First-principles data

| Compound | Space group | Case | Functional | Result |
|---|---|---|---|---|
| AuAgTe4 | P2/c | Se substituting for Te (3-fold site), 1 in 16 | PBEsol | substitution energy 0.03 eV |
| SiCO4 | C2221 | (110) surface, 13.5 Å film | r²SCAN | ionization potential 9.08 eV |